DFT results

1. O vacancy with added F near the amorphous HfO₂/amorphous In₃GaZn₂O₈ interface, within non-crystalline In₃GaZn₂O₈, 6.4 Å from interface no. 1: DFT-r2SCAN (remark: one site in one model; a lower structure may be missing; not checked against measurements) binding energy (positive if bound) relative to a free F atom (Fermi level at the VBM of amorphous In3GaZn2O8) 3.42 eV, binding energy (positive if bound) relative to a free F atom (Fermi level at mid-gap of amorphous In3GaZn2O8) 4.01 eV, binding energy (positive if bound) relative to a free F atom (Fermi level at the CBM of amorphous In3GaZn2O8) 4.60 eV
2. Al on Ga's site with added F near the interface of amorphous SiO₂ on amorphous InGaZnO₄ (model 2), within non-crystalline InGaZnO₄, 4.1 Å from interface no. 1: DFT-r2SCAN (remark: one site in one model; not checked against measurements) binding energy (positive if bound) relative to a free F atom (charge 0 before and after) 2.22 eV
3. Sn_Ga + F near the interface of amorphous Al₂O₃ on amorphous InGaZnO₄, within non-crystalline InGaZnO₄, 6.9 Å from interface no. 1: DFT-r2SCAN (remark: one site in one model; includes a wider rearrangement of the stack; not checked against measurements) binding energy (positive if bound) relative to a free F atom (Fermi level at the VBM of amorphous InGaZnO4) 2.33 eV, binding energy (positive if bound) relative to a free F atom (Fermi level at mid-gap of amorphous InGaZnO4) 3.09 eV, binding energy (positive if bound) relative to a free F atom (Fermi level at the CBM of amorphous InGaZnO4) 3.84 eV
4. As dangling bond (backed by one As, one Ga and one In) with added F near the interface of Al2O3 on As-terminated In0.5Ga0.5As(001), 1.3 Å deep in In₀.₅Ga₀.₅As, measured from interface 2, its As-terminated (001) bottom face adjoining Al₂O₃: HISS (remark: one site in one model; the site was built around H, so may be tight; a lower structure may be missing; a nearby site is lower; a lower state of another sort isn't counted; not checked against measurements) binding energy (positive if bound) relative to a free F atom (charge 0 before and after) 3.97 eV